{"formula": "Bi4Rh", "sg": "Ia-3d, cubic", "case": "(211) slab", "xc": "DFT-r2SCAN", "adsorption energy of whole CH4 in r2SCAN [eV]": -0.18}
{"formula": "molybdenum borocarbide", "sg": "Cmcm, orthorhombic", "case": "(010) slab", "xc": "DFT-r2SCAN", "adsorption energy of whole CH4 in r2SCAN [eV]": -0.09}
{"formula": "B2Co2Lu", "sg": "I4/mmm, tetragonal", "case": "(001) slab", "xc": "DFT-r2SCAN", "adsorption energy of whole CH4 in r2SCAN [eV]": -0.24}
{"formula": "Ca2O5SiSr", "sg": "R3m, rhombohedral", "case": "(11-20) slab", "xc": "DFT-r2SCAN", "adsorption energy of whole CH4 in r2SCAN [eV]": -0.27}
{"formula": "HfTi2O6", "sg": "Pbcn", "case": "(110) surface", "xc": "DFT-r2SCAN", "adsorption energy of whole CH4 in r2SCAN [eV]": -0.29}
{"formula": "Ge2Rh2Th", "sg": "I4/mmm, tetragonal", "case": "(103) slab", "xc": "DFT-r2SCAN", "adsorption energy of whole CH4 in r2SCAN [eV]": -0.19}
{"formula": "defect spinel O8Ti3Zn2", "case": "(110) slab", "xc": "DFT-r2SCAN", "adsorption energy of whole CH4 in r2SCAN [eV]": -0.26}
{"formula": "Al2Nb6O11", "sg": "P-3m1, trigonal", "case": "(0001) slab", "xc": "DFT-r2SCAN", "adsorption energy of whole CH4 in r2SCAN [eV]": -0.22}
{"formula": "c-hafnium(IV) nitride", "case": "(100) slab", "xc": "DFT-r2SCAN", "adsorption energy of whole CH4 in r2SCAN [eV]": -0.34}
{"formula": "ThHf7C8", "sg": "Fm-3m", "case": "(100) surface", "xc": "DFT-r2SCAN", "adsorption energy of whole CH4 in r2SCAN [eV]": -0.11}
{"formula": "Y2RuIr", "sg": "Pmma", "case": "(001) surface", "xc": "DFT-r2SCAN", "adsorption energy of whole CH4 in r2SCAN [eV]": -0.14}
{"formula": "RhTiVO6", "sg": "P42nm", "case": "(110) surface", "xc": "DFT-r2SCAN", "adsorption energy of whole CH4 in r2SCAN [eV]": -0.43}
{"formula": "HfNa8O6", "sg": "R-3, rhombohedral", "case": "(0001) slab", "xc": "DFT-r2SCAN", "adsorption energy of whole CH4 in r2SCAN [eV]": -0.09}
{"formula": "DyInPt", "sg": "P-62m, hexagonal", "case": "(11-21) slab", "xc": "DFT-r2SCAN", "adsorption energy of whole CH4 in r2SCAN [eV]": -0.25}
{"formula": "B2LuRh2", "sg": "I4/mmm, tetragonal", "case": "(001) slab", "xc": "DFT-r2SCAN", "adsorption energy of whole CH4 in r2SCAN [eV]": -0.24}
{"formula": "In2LuNi", "sg": "Cmcm, orthorhombic", "case": "(130) slab", "xc": "DFT-r2SCAN", "adsorption energy of whole CH4 in r2SCAN [eV]": -0.23}
{"formula": "Nd8O9Se3", "sg": "C2/m", "case": "(001) surface", "xc": "DFT-r2SCAN", "adsorption energy of whole CH4 in r2SCAN [eV]": -0.15}
{"formula": "SrO", "sg": "R-3m", "case": "(01-12) surface", "xc": "DFT-r2SCAN", "adsorption energy of whole CH4 in r2SCAN [eV]": -0.22}
{"formula": "Sn3Y3Zr2", "sg": "P6_3/mcm, hexagonal", "case": "(10-10) slab", "xc": "DFT-r2SCAN", "adsorption energy of whole CH4 in r2SCAN [eV]": -0.23}
{"formula": "AlB2-type yttrium diboride", "case": "(10-11) slab", "xc": "DFT-r2SCAN", "adsorption energy of whole CH4 in r2SCAN [eV]": -0.16}
{"formula": "LiRhPd3Zn3", "sg": "R-3m", "case": "(10-11) surface", "xc": "DFT-r2SCAN", "adsorption energy of whole CH4 in r2SCAN [eV]": -0.15}
{"formula": "Ca3Zr5O13", "sg": "P-1", "case": "(104) surface", "xc": "DFT-r2SCAN", "adsorption energy of whole CH4 in r2SCAN [eV]": -0.25}
{"formula": "CSi7", "sg": "P-43m, cubic", "case": "(100) slab", "xc": "DFT-r2SCAN", "adsorption energy of whole CH4 in r2SCAN [eV]": -0.06}
{"formula": "CoHoSn", "sg": "Pnma, orthorhombic", "case": "(101) slab", "xc": "DFT-r2SCAN", "adsorption energy of whole CH4 in r2SCAN [eV]": -0.25}
{"formula": "Co4Cu3IrNi4", "sg": "P-3m1, trigonal", "case": "(0001) slab", "xc": "DFT-r2SCAN", "adsorption energy of whole CH4 in r2SCAN [eV]": -0.09}
{"formula": "Al4IrLa4Ni3", "sg": "Pm, monoclinic", "case": "(10-1) slab", "xc": "DFT-r2SCAN", "adsorption energy of whole CH4 in r2SCAN [eV]": -0.16}
{"formula": "BeEu2Si3", "sg": "P6_3/mmc, hexagonal", "case": "(10-14) slab", "xc": "DFT-r2SCAN", "adsorption energy of whole CH4 in r2SCAN [eV]": -0.19}
{"formula": "AlCo5Y12", "sg": "Immm, orthorhombic", "case": "(010) slab", "xc": "DFT-r2SCAN", "adsorption energy of whole CH4 in r2SCAN [eV]": -0.13}
{"formula": "C5Hf6O", "sg": "C2/m, monoclinic", "case": "(131) slab", "xc": "DFT-r2SCAN", "adsorption energy of whole CH4 in r2SCAN [eV]": -0.15}
{"formula": "FeSiTa4", "sg": "P4/mcc, tetragonal", "case": "(211) slab", "xc": "DFT-r2SCAN", "adsorption energy of whole CH4 in r2SCAN [eV]": -0.37}
{"formula": "La5Tl3", "sg": "I4/mcm, tetragonal", "case": "(101) slab", "xc": "DFT-r2SCAN", "adsorption energy of whole CH4 in r2SCAN [eV]": -0.19}
{"formula": "AsIn2P", "sg": "I-42d, tetragonal", "case": "(110) slab", "xc": "DFT-r2SCAN", "adsorption energy of whole CH4 in r2SCAN [eV]": -0.11}